Formula	Space group	Case	Functional	Surface energy [J/m2]
Zr4AuAg(110)	P4/mmm	4.6 Å thick	DFT (r2SCAN)	1.71